DFT results

## bare Cu(111) as against amorphous TiO2 with 4.1 × 10¹⁴ OH/cm², initial uptake of Hf(NO3)4 with no inhibitor, under 10 Pa of precursor
transition-state theory on optB88-vdW//r²SCAN+rVV10 (no better than guessing on published processes) results
remark: r2SCAN+rVV10 missed its lab check on sticking probabilities; first steps on ideal surfaces, not a film's selectivity; one patch of a glass that a learned potential made; this approach missed its lab check on selectivity; uptake on Cu(111) may be too high
log10 of the Cu(111)/TiO2 uptake rate ratio at 150 °C: 0.0
log10 of the Cu(111)/TiO2 uptake rate ratio at 250 °C: 0.1
log10 of the Cu(111)/TiO2 uptake rate ratio at 350 °C: 0.2